Computed values

Al<sub>6</sub>C<sub>3</sub>N<sub>2</sub> (#166) / DFT-HSE06 / largest eigenvalue of the κ<sub>l</sub> tensor at 300 K (HSE06 + BTE): 46.49 W m-1 K-1
CdZnS<sub>2</sub> (#115) / DD-RSH-CAM with spin-orbit coupling / theoretical band gap: 3.11 eV
InGeTe<sub>3</sub> (#148) / r2SCAN+rVV10 / hardening of the highest Raman-active phonon for 1% linear compression: 2.20 cm⁻¹
CaCu4P3 (P4/mmm) / DFT-r2SCAN / volume: 14.6 A^3/atom
SrLa4Te5 (I4/m) / r2SCAN+rVV10 / shear modulus G: 26 GPa / Young's modulus (Y): 68 GPa
Sc<sub>4</sub>Zn (#139) / DFT-PBEsol / net magnetization: 0.00 Bohr magnetons per atom
Zr<sub>2</sub>Ga<sub>3</sub> (#43) / DFT-r2SCAN / root mean square Fermi velocity: 4.08 10⁵ m/s / ħω_p,a: 3.08 eV / plasma frequency for light polarized along b: 2.58 eV / ω<sub>p</sub>,c: 4.09 eV
barium monoferrite (BaFe<sub>2</sub>O<sub>4</sub>) (#36) / HSE06, on the structure from r2SCAN+U / high-frequency dielectric constant ε<sub>∞</sub>: 3.91
LiSrBi (#62) / DFT-HSE06 / 300 K lattice thermal conductivity (LTC) along a from the Peierls–Boltzmann equation using HSE06: 2.44 W m-1 K-1 / κ<sub>L</sub> along b at 300 K (BTE, HSE06): 2.88 W m-1 K-1 / BTE-predicted c-direction phonon thermal conductivity κ<sub>ph</sub> at 300 K in HSE06: 1.77 W m-1 K-1 / MFP below which phonons contribute 50% of κ<sub>lat</sub> at 300 K (HSE06, BTE): 23.2 nm / HSE06-BTE average κ<sub>lat</sub> at 300 K with no isotope scattering: 2.37 W m-1 K-1 / Γ<sub>4ph</sub>/Γ<sub>total</sub> of heat-carrying modes (300 K, BTE, HSE06): 18.0 %
BaZn<sub>3</sub>Al<sub>2</sub> (#63) / DFT-r2SCAN / K<sub>0</sub>: 56 GPa
Y4ZrRh5 (P4/mmm) / r2SCAN, for the best-conducting or the mean polarisation (remark: above a zero of ε1 at 2.23 eV that is too damped to count) / lowest plasmon energy (best-conducting or mean polarization): 11.26 eV
TaMo<sub>4</sub> (#87), spin-orbit: if heavy / Eliashberg theory (on r2SCAN's linear response, with PBEsol's spin-orbit correction) / T<sub>c</sub> (isotropic Migdal–Eliashberg): 0.0 K / superconducting transition temperature from anisotropic Eliashberg theory in r2SCAN, including any correction for spin-orbit coupling: 0.0 K / electron-phonon mass enhancement parameter λ: 0.25 / logarithmic average phonon frequency ω<sub>log</sub> in r2SCAN, including any spin-orbit correction: 22.3 meV / electronic heat capacity coefficient calculated with r2SCAN, after any correction for spin-orbit interaction: 6.16 mJ/(mol K²) / λ<sub>ep</sub>⟨(ħω)²⟩ in r²SCAN, including any correction for spin–orbit coupling: 144 meV²
Cu2MnAlSe4 (I-4) / DFT-r2SCAN / width of the transparency window above the lowest plasmon: 0.00 eV / bandwidth of hyperbolic dispersion: 0.00 eV / chroma C*: 13 / CIE 1976 lightness (L*): 50 / a*: -3 / CIELAB b*: -12
Sc<sub>3</sub>AlO<sub>6</sub> (#206) / DFT-HSE06 / volume: 11.0 A^3/atom
ilmenite-type cadmium metagermanate / DFT-r2SCAN / ΔE<sub>f</sub>: -1.63 eV atom⁻¹
Mg<sub>2</sub>CdTe<sub>3</sub> (#9) / r2SCAN's bands fitted to HSE06's (with spin-orbit coupling) / E<sub>g</sub> of the adopted band structure in HSE06 with spin-orbit interaction: 2.42 eV
La3Ni2In7 (Cmmm) / DFT-r2SCAN / volume: 24.9 A^3/atom
Fe<sub>7</sub>Si<sub>4</sub>O<sub>16</sub> (#14) / Meep, on r2SCAN+U with the gap of HSE06 / wire-grid extinction ratio (ER) at λ = 248 nm: 5.4 dB / pass-axis transmittance of the wire grid at 248 nm: 76 %
Er<sub>6</sub>Ni<sub>2</sub>Sn (011) (#71), spin polarisation off / DFT-r2SCAN / specific surface energy: 1.21 J/m2
KCo4Sb12 (Im-3) / G0W0 from r2SCAN / inelastic lifetime τ of 2 eV electrons in the G0W0 approximation: 8.9 fs / G0W0 electron inelastic mean free path at 2 eV: 3.6 nm / G0W0 electron inelastic mean free path at 5 eV: 1.3 nm / inelastic lifetime τ of 2 eV holes in the G0W0 approximation: 9.7 fs / G0W0 hole inelastic mean free path at 2 eV: 1.4 nm
SnV2O7 (Pa-3) / DFT-HSE06 / theoretical minimum direct band gap: 4.41 eV / ρ<sub>calc</sub>: 3.29 g cm⁻³ / energy relative to the most stable decomposition products: -36 meV atom⁻¹
VWNi<sub>6</sub> (#123) / DFT-r2SCAN (remark: the magnetic order is undecided) / net magnetization: 0.00 Bohr magnetons per atom
chromium tantalate (CrTaO<sub>4</sub>) (#109), (110)-oriented surface / r2SCAN+rVV10 / specific surface energy: 1.71 J/m2
HfTa<sub>4</sub>Re<sub>5</sub> (#123) / DFT-r2SCAN / ΔE<sub>f</sub>: -0.49 eV atom⁻¹
Ga<sub>2</sub>SiS (#122) / DFT-HSE06 / HSE06 conduction-band complexity factor: 2.4 / minimum eigenvalue of the electron effective mass tensor at the HSE06 level: 0.43 mₑ / largest principal electron effective mass (HSE06): 0.61 mₑ / minimum same-k energy spacing from the lowest conduction band to the next near the conduction band minimum in HSE06: 0.00 eV / assured Fermi surface complexity factor for electrons from HSE06: 1.9 / assured m*<sub>DOS</sub>,e (HSE06): 0.65 mₑ
MnNi<sub>4</sub>Al<sub>3</sub> (#229) / DFT-r2SCAN / ΔE<sub>f</sub>: -0.57 eV atom⁻¹
manganese(IV) selenite (Mn(SeO<sub>3</sub>)<sub>2</sub>) (#14) / DFT-HSE06 / theoretical minimum direct band gap: 3.50 eV / theoretical SOC-corrected band gap: 3.39 eV
TiW<sub>3</sub>P<sub>4</sub> (#6) / DFT-PBEsol / K<sub>0</sub>: 202 GPa
Sr<sub>2</sub>Bi<sub>2</sub>O<sub>2</sub>S<sub>3</sub> (#12) / DFT-HSE06 / theoretical minimum direct band gap: 2.17 eV / theoretical SOC-corrected band gap: 1.65 eV / ρ<sub>calc</sub>: 5.82 g cm⁻³ / energy relative to the most stable decomposition products: 43 meV atom⁻¹
Cu<sub>3</sub>InTe<sub>4</sub> (#115), temperature: 300 / Boltzmann equation in the hybrid HSE06 / average fractional linewidth Γ/ω at T = 300 K from the HSE06 phonon BTE: 2.02 % / coherence fraction κ<sub>C</sub>/κ<sub>L</sub> at 300 K (HSE06, BTE): 2.02 %
hexagonal Li2O2 (P63/mmc) / strained cells' stresses (r2SCAN) / longitudinal elastic constant supplied to AMSET: 158 GPa
MgBe<sub>2</sub>Te<sub>3</sub> (#36) / r2SCAN, from the elastic constants / longitudinal sound velocity v<sub>l</sub> (polycrystalline average): 4.38 km s⁻¹ / v<sub>t</sub> (polycrystal): 2.45 km s⁻¹ / Debye characteristic temperature from elastic data: 274 K